Computed values

vdW-DF-cx predicts that a (11-20) slab of Cd2HgSSe2 (P3m1) (film thickness 4.3 Å) (remark: doubtful: it includes the strain energy of another functional's geometry) has a γ_surf of 0.34 J/m2. r2SCAN predicts that a (100) slab of VNi3 (Pmmn) (film thickness 6.1 Å) has a DOS within ~0.2 eV of EF of 0.616 states/eV per atom.